Formula, Case, Theory, Remark, ²⁹Si HFC A_xx (principal value of smallest magnitude) [MHz], ²⁹Si hyperfine parameter A_2 (principal values ordered by magnitude) [MHz], Largest-magnitude principal component of A(²⁹Si) [MHz]
beta-Si₃N₄, "Nb dopant on a Si site (NbSi), charge 0, spin 1/2, about Cs symmetry, nucleus: Si with 4 N at 1.71 to 1.76 Å, 3.0 Å from the atom with the most spin, mean of 2 alike", DFT-HSE06, the isotropic part lacks core polarization, -15.5, -16.5, -17.5
low quartz (SiO₂), "Na-Al pair (Naᵢ–Al_Si), charge +1, spin 1/2, about C1 symmetry, nucleus: Si with 4 O at 1.60 to 1.62 Å, 3.57 Å from the atom with the most spin", DFT-HSE06, "HSE06, which gave the structure, may spread the hole too far; the isotropic part lacks core polarization", 9.59, 10.4, 11.1